| Compound | Functional | Remark | E(substitutional Ge) − E(most stable Ge state there) [eV] | Energy of the Ge–vacancy complex on Rh sites above the most stable Ge configuration there [eV] |
|---|---|---|---|---|
| volume diffusion of germanium in rhodium | r²SCAN | this method missed its lab check | 0.00 | 1.60 |